Formula  Symmetry  Case  Functional  Result
ordered Hf0.5Ti0.5O2  P-421m, no. 113  at the lattice parameters of HfSnO4  r2SCANh  calculated smallest direct gap 3.537 eV
ordered GaP0.5As0.5  Pm, no. 6  -  DFT (LDA)  average volume per atom 20.8 Å3/atom
Ag2 Cu1 Sn1  P3m1, no. 156  at p = 7.5 GPa  DFT (LDA)  average volume per atom 16.1 Å3/atom
Hg2PCl  P3m1  -  optB88-vdW  mean density of states in a window of roughly ±0.2 eV centred on E_F 0.170 states/eV per atom; Fermi-surface average of v_F 3.619 10⁵ m/s